compound & space group & method & ΔH$_f$ [eV atom⁻¹] \\
\hline
TiVGaN & P$\bar{3}$m1 & r²SCAN & -1.09 \\
KCuMnF$_6$ & I4/mmm & r2SCAN+U & -2.55 \\